Computed values

## otherwise H-terminated Si(111), reaction SiH2Cl2(g) → SiHCl2* + H* (dissociative adsorption) at two neighbouring top atoms (bare Si and bare Si), surface cell area 1.15 nm²
r2SCAN+rVV10 results
remark: not checked against measurements
reactant adsorption energy (negative if bound): -0.31 eV
reaction energy relative to the separated reactants: -2.55 eV

## a-SiO2 surface with OH coverage of 4.1 nm⁻², etch step (*O)2SiF2 + Cl2(g) → (*O)SiClF2 + *OCl (Cl2 breaking the Si-O back bond; once the site has reacted with 1 HF), central Si with r(Si–F) = 1.57, 1.58 Å and r(Si–O) = 1.61, 1.61 Å before reaction, scissile bond 1.61 Å, A_cell = 1.45 nm²
HSE06-D3(BJ)//r2SCAN+rVV10 with a CCSD(T) cluster correction results
remark: not checked against measurements; one patch of a glass that a learned potential made; one site of one small amorphous model; the surface is metastable, as it has a lower form
E_ads of the reactant (negative if bound): -0.34 eV
reaction energy from separated reactants to product: 1.03 eV